Simulation summary

one-shot HSE06 on r2SCAN+rVV10 orbitals and geometries gives an unsupported 6-cation-layer (010) slab cleaved from ferroelectric o-Hf₀.₅Zr₀.₅O₂ (Pca21) (polar axis c, Hf and Zr in alternate planes, with 1 × (3 O replaced by 2 N) on each face per 27 Å² cell) (remark: not checked against measurements; the bare film is only metastable) a reaction energy per 3 O replaced by 2 N in the bare film, consuming NH₃ and releasing H₂O (negative if favorable) of 4.535 eV and an ionisation energy minus that of the adsorbate-free film (taken from the bulk valence band edge, mean of both sides) of -1.00 eV.

r2SCAN+rVV10 predicts that a free-standing (011) film of 12 cation layers cut from polar orthorhombic (Pca21) HfO2 (polar axis c, with 1 × (F⁻ added on the positive face and O replaced by F on the negative face) per 37 Å² cell) (remark: not checked against measurements; the bare film is only metastable) has a per-pair energy of placing charges on the bare film's surfaces by reaction with HF and elimination of H₂O (negative means energetically favourable) of -4.865 eV and an ionisation energy minus that of the adsorbate-free film (taken from the bulk valence band edge, mean of both sides) of 1.25 eV.